Calculated properties

We ran Boltzmann equation in r2SCAN on Al2S3 (dialuminum trisulfide) [#167] and found that its wave-like tunneling fraction of the lattice thermal conductivity at 300 K from the Boltzmann transport equation with r2SCAN is 4.64 %, its ratio of the largest to the smallest principal lattice thermal conductivity at 300 K calculated with r2SCAN is 1.36, its r2SCAN phonon thermal conductivity κph in the direction of poorest heat conduction at 300 K is 9.37 W/(m·K), its r2SCAN average phonon linewidth-to-frequency ratio at 300 K is 1.2 % and its average κL at 300 K (BTE, r2SCAN) is 10.51 W/(m·K). When NaCuO [I4/mmm] is calculated with Boltzmann equation in r2SCAN, the wave-like tunneling fraction of the lattice thermal conductivity at 300 K from the Boltzmann transport equation with r2SCAN is 4.70 %, the κL anisotropy (max/min) at 300 K from the r²SCAN phonon BTE is 1.02, the smallest principal value of the lattice thermal conductivity tensor at 300 K from the Boltzmann transport equation with r²SCAN is 5.08 W/(m·K), the r2SCAN BTE mode-averaged phonon linewidth normalized by frequency at 300 K is 1.71 % and the average κL at 300 K (BTE, r2SCAN) is 5.17 W/(m·K). We ran Boltzmann equation in r2SCAN on Pb2CaO3 [#62] and found that its wave-like tunneling fraction of the lattice thermal conductivity at 300 K from the Boltzmann transport equation with r2SCAN is 6.19 %, its κL anisotropy (max/min) at 300 K from the r²SCAN phonon BTE is 4.06, its smallest principal value of the lattice thermal conductivity tensor at 300 K from the Boltzmann transport equation with r²SCAN is 1.77 W/(m·K), its r2SCAN BTE mode-averaged phonon linewidth normalized by frequency at 300 K is 2.44 % and its average κL at 300 K (BTE, r2SCAN) is 3.71 W/(m·K). We ran Boltzmann equation in r2SCAN+rVV10 on SnMgCu2Te4 [#121] and found that its wave-like tunneling fraction of the lattice thermal conductivity at 300 K from the Boltzmann transport equation with r2SCAN is 1.21 %, its κL anisotropy (max/min) at 300 K from the r²SCAN phonon BTE is 1.27, its smallest principal value of the lattice thermal conductivity tensor at 300 K from the Boltzmann transport equation with r²SCAN is 5.08 W/(m·K), its mean relative phonon linewidth at 300 K (dispersion-corrected r2SCAN) is 1.5 % and its average κL at 300 K (BTE, r2SCAN) is 6.00 W/(m·K). When MnZr2Se4 [C2/m] is calculated with Boltzmann equation in r2SCAN, the wave-like tunneling fraction of the lattice thermal conductivity at 300 K from the Boltzmann transport equation with r2SCAN is 4.59 % and the r2SCAN average phonon linewidth-to-frequency ratio at 300 K is 1.8 %. When chalcopyrite silver selenogallate is calculated with Boltzmann equation in r2SCAN, the wave-like tunneling fraction of the lattice thermal conductivity at 300 K from the Boltzmann transport equation with r2SCAN is 15.43 %, the κL anisotropy (max/min) at 300 K from the r²SCAN phonon BTE is 1.13, the smallest principal value of the lattice thermal conductivity tensor at 300 K from the Boltzmann transport equation with r²SCAN is 0.74 W/(m·K), the r2SCAN BTE mode-averaged phonon linewidth normalized by frequency at 300 K is 5.08 % and the average κL at 300 K (BTE, r2SCAN) is 0.80 W/(m·K). In the lab, it shows a thermal conductivity of 0.011 W/(cm K) (chalcopyrite, single crystal). When Cd2GeO4 (cadmium orthogermanate) [#95] is calculated with Boltzmann equation in r2SCAN, the wave-like tunneling fraction of the lattice thermal conductivity at 300 K from the Boltzmann transport equation with r2SCAN is 6.51 %, the κL anisotropy (max/min) at 300 K from the r²SCAN phonon BTE is 1.02, the smallest principal value of the lattice thermal conductivity tensor at 300 K from the Boltzmann transport equation with r²SCAN is 6.30 W/(m·K), the r2SCAN BTE mode-averaged phonon linewidth normalized by frequency at 300 K is 2.33 % and the average lattice thermal conductivity at 300 K (r2SCAN) is 6.33 W/(m·K). We ran Boltzmann equation in r2SCAN+rVV10 on AlCd2AgS4 [#121] and found that its wave-like tunneling fraction of the lattice thermal conductivity at 300 K from the Boltzmann transport equation with r2SCAN is 4.57 %, its κL anisotropy (max/min) at 300 K from the r²SCAN phonon BTE is 1.06, its smallest principal value of the lattice thermal conductivity tensor at 300 K from the Boltzmann transport equation with r²SCAN is 1.89 W/(m·K), its r2SCAN BTE mode-averaged phonon linewidth normalized by frequency at 300 K is 2.55 % and its average κL at 300 K (BTE, r2SCAN) is 1.97 W/(m·K). We ran Boltzmann equation in r2SCAN on Cd4MgS5 [#82] and found that its wave-like tunneling fraction of the lattice thermal conductivity at 300 K from the Boltzmann transport equation with r2SCAN is 1.23 %, its κL anisotropy (max/min) at 300 K from the r²SCAN phonon BTE is 1.21, its smallest principal value of the lattice thermal conductivity tensor at 300 K from the Boltzmann transport equation with r²SCAN is 6.84 W/(m·K), its r2SCAN BTE mode-averaged phonon linewidth normalized by frequency at 300 K is 1.24 % and its average lattice thermal conductivity at 300 K (r2SCAN) is 7.82 W/(m·K). When spinel trihafnium tetranitride is calculated with Boltzmann equation in r2SCAN, the wave-like tunneling fraction of the lattice thermal conductivity at 300 K from the Boltzmann transport equation with r2SCAN is 4.36 %, the κL anisotropy (max/min) at 300 K from the r²SCAN phonon BTE is 1.00, the smallest principal value of the lattice thermal conductivity tensor at 300 K from the Boltzmann transport equation with r²SCAN is 12.19 W/(m·K), the r2SCAN BTE mode-averaged phonon linewidth normalized by frequency at 300 K is 1.84 % and the average lattice thermal conductivity at 300 K (r2SCAN) is 12.2 W/(m·K). We ran Boltzmann equation in r2SCAN+rVV10 on rock salt magnesium monosulfide [#225] and found that its wave-like tunneling fraction of the lattice thermal conductivity at 300 K from the Boltzmann transport equation with r2SCAN is 0.98 %, its κL anisotropy (max/min) at 300 K from the r²SCAN phonon BTE is 1.00, its smallest principal value of the lattice thermal conductivity tensor at 300 K from the Boltzmann transport equation with r²SCAN is 19.05 W/(m·K), its r2SCAN BTE mode-averaged phonon linewidth normalized by frequency at 300 K is 1.21 % and its average κL at 300 K (BTE, r2SCAN) is 19.05 W/(m·K). We ran Boltzmann equation in r2SCAN on Sr3P4 [Fdd2] and found that its wave-like tunneling fraction of the lattice thermal conductivity at 300 K from the Boltzmann transport equation with r2SCAN is 6.38 %, its κL anisotropy (max/min) at 300 K from the r²SCAN phonon BTE is 1.27, its smallest principal value of the lattice thermal conductivity tensor at 300 K from the Boltzmann transport equation with r²SCAN is 2.03 W/(m·K), its r2SCAN BTE mode-averaged phonon linewidth normalized by frequency at 300 K is 2.24 % and its average κL at 300 K (BTE, r2SCAN) is 2.33 W/(m·K). We ran Boltzmann equation in r2SCAN on Nb4Ra5O15 [#164] and found that its wave-like tunneling fraction of the lattice thermal conductivity at 300 K from the Boltzmann transport equation with r2SCAN is 37.55 %, its κL anisotropy (max/min) at 300 K from the r²SCAN phonon BTE is 1.39, its r2SCAN phonon thermal conductivity κph in the direction of poorest heat conduction at 300 K is 1.17 W/(m·K), its r2SCAN BTE mode-averaged phonon linewidth normalized by frequency at 300 K is 5.88 % and its average κL at 300 K (BTE, r2SCAN) is 1.48 W/(m·K). When corundum-type Ta2Mg4O9 [#165] is calculated with Boltzmann equation in r2SCAN, the wave-like tunneling fraction of the lattice thermal conductivity at 300 K from the Boltzmann transport equation with r2SCAN is 6.66 %, the κL anisotropy (max/min) at 300 K from the r²SCAN phonon BTE is 1.13, the r2SCAN phonon thermal conductivity κph in the direction of poorest heat conduction at 300 K is 7.55 W/(m·K), the r2SCAN BTE mode-averaged phonon linewidth normalized by frequency at 300 K is 1.62 % and the average κL at 300 K (BTE, r2SCAN) is 7.87 W/(m·K). When delafossite silver aluminium oxide [#166] is calculated with Boltzmann equation in r2SCAN, the wave-like tunneling fraction of the lattice thermal conductivity at 300 K from the Boltzmann transport equation with r2SCAN is 0.41 %, the κL anisotropy (max/min) at 300 K from the r²SCAN phonon BTE is 1.23, the smallest principal value of the lattice thermal conductivity tensor at 300 K from the Boltzmann transport equation with r²SCAN is 37.76 W/(m·K), the r2SCAN BTE mode-averaged phonon linewidth normalized by frequency at 300 K is 0.86 % and the average lattice thermal conductivity at 300 K (r2SCAN) is 43.4 W/(m·K). We ran Boltzmann equation in r2SCAN on SrSeO4 [P21/c] and found that its wave-like tunneling fraction of the lattice thermal conductivity at 300 K from the Boltzmann transport equation with r2SCAN is 23.41 %, its κL anisotropy (max/min) at 300 K from the r²SCAN phonon BTE is 1.27, its smallest principal value of the lattice thermal conductivity tensor at 300 K from the Boltzmann transport equation with r²SCAN is 1.36 W/(m·K), its r2SCAN average phonon linewidth-to-frequency ratio at 300 K is 3.5 % and its average lattice thermal conductivity at 300 K (r2SCAN) is 1.53 W/(m·K).